{"compound": "gaseous allyl", "system": "name: allyl radical", "method": "ωB97M-V//ωB97X-D3(BJ)", "cation relaxation energy (E_relaxed − E_neutral geometry) [eV]": -0.06, "anion relaxation energy (E_relaxed − E_neutral geometry) [eV]": -0.06}
{"compound": "gaseous BHMeCl", "system": "name: chloro(methyl)borane", "method": "ωB97M-V//ωB97X-D3(BJ)", "cation relaxation energy (E_relaxed − E_neutral geometry) [eV]": -0.28}
{"compound": "gaseous CoMe", "system": "name: methylcobalt", "method": "ωB97M-V//ωB97X-D3(BJ)", "cation relaxation energy (E_relaxed − E_neutral geometry) [eV]": -0.01}
{"compound": "gaseous MoCl3(OtBu)", "system": "name: (tert-butoxo)trichloromolybdenum", "method": "ωB97M-V//ωB97X-D3(BJ)", "cation relaxation energy (E_relaxed − E_neutral geometry) [eV]": -0.46, "anion relaxation energy (E_relaxed − E_neutral geometry) [eV]": -0.94}